DFT results

Within DFT-PBEsol, the [-12-10] step (for a miscut toward (0001)) on the (10-11) surface of cobalt (P6_3/mmc) (unreconstructed, terrace ending in a close pair of planes, one layer high, from the vicinal (30-34) surface with terraces 14.5 Å wide, lowest-energy edge termination in PBEsol, whose least coordinated atom is Co with 7 neighbours) (remark: the same calculation in r2SCAN+rVV10 missed its lab check; depends on the convention for the terraces' area, here their perpendicular projection) is found to have a step formation energy per period of 262 meV and a step formation energy per length of 106.8 meV/Å.